DFT results

rVV10 gives H5NCl2 (Imm2) (remark: doubtful) a hole mass (harmonic mean over directions) of 4.145 m_e.

GGA-PBEsol predicts that Bi$_{2}$S$_{2}$Se (Pnnm) (remark: doubtful) has a hole mass (harmonic mean over directions) of 0.219 m_e.

r²SCAN-L predicts that TiSiC$_{2}$ (Cm) has a hole mass (harmonic mean over directions) of 1.672 m_e.

r²SCAN+D3(BJ)-ATM gives CdZnH$_{2}$O$_{2}$F$_{2}$ (Pm) a hole mass (harmonic mean over directions) of 1.630 m_e.

TASK predicts that AuRb$_{5}$I$_{4}$ (I4/mmm) (remark: doubtful) has a hole mass (harmonic mean over directions) of 2.999 m_e.

r²SCAN gives In3Ga2AlP6 (Pmm2) a hole mass (harmonic mean over directions) of 0.237 m_e.

GGA-PBEsol gives Ba4Sb3AsO14 (C2/m) a hole mass (harmonic mean over directions) of 1.485 m_e, a shear modulus (Hill average) of 73.00 GPa, a Young's modulus (Hill average) of 185.3 GPa, a highest zone-centre vibration of the computed cell of 724.8 cm⁻¹, a Poisson's ratio (Hill average) of 0.269 and a longitudinal speed of sound in a polycrystal of 6.006 km/s.

r²SCAN gives Pb$_{3}$BaF$_{8}$ (Pm$\bar{3}$m) a hole mass (harmonic mean over directions) of 3.457 m_e and a highest zone-centre vibration of the computed cell of 330.5 cm⁻¹.

r²SCAN+rVV10 gives Ni$_{4}$ZrHf$_{2}$Sb$_{4}$ (I$\bar{4}$2m) a hole mass (harmonic mean over directions) of 0.590 m_e.

TM predicts that Al$_{2}$GaPSb$_{2}$ (Imm2) has a hole mass (harmonic mean over directions) of 0.196 m_e.

mBEEF predicts that Al$_{4}$Ga$_{2}$P$_{3}$As$_{3}$ (P3m1) has a hole mass (harmonic mean over directions) of 0.347 m_e.

r²SCAN predicts that CdZnBr$_{4}$ (P222$_{1}$) has a hole mass (harmonic mean over directions) of 1.088 m_e.